First-principles data

Task: estimate the r²SCAN result for RbTlAl$_{2}$O$_{4}$ (space group No. 61).
Answer: mass density 5.59 g/cm³, formation energy with respect to competing phases 2 meV per atom and cohesive energy per atom 5.23 eV/atom

Task: estimate the r²SCAN result for Mg$_{7}$Cd$_{3}$Se$_{2}$S$_{8}$(11-20) surface (space group No. 156).
Answer: ionisation energy 5.94 eV

Task: estimate the HSE06 result for Pt$_{2}$GeP$_{2}$S (space group No. 6).
Answer: volume per atom 16.6 Å^3/atom

Task: estimate the Boltzmann equation in PET-MAD, on a structure that the potential relaxed and DFT didn't result for Mg$_{3}$BeTe$_{4}$ (space group No. 215) (temperature: 300).
Answer: relative coherence contribution to the lattice thermal conductivity at 300 K (BTE, machine-learned potential) 0.68 %, relative contribution of four-phonon processes to the scattering of heat-carrying modes at 300 K, from the Boltzmann transport equation with a machine-learned potential 17.8 %, thermal-conductivity-weighted median phonon mean free path at 300 K from the BTE with a machine-learning interatomic potential 135.3 nm, 300 K lattice thermal conductivity (LTC) along a from the Peierls–Boltzmann equation using a machine-learned potential 16.17 W/(m K), phononic thermal conductivity κ$_{ph}$ parallel to the crystallographic b axis at 300 K from the BTE with a machine learning potential (MLP) 16.17 W/(m K) and MLIP-based BTE lattice thermal conductivity along c at 300 K 16.17 W/(m K)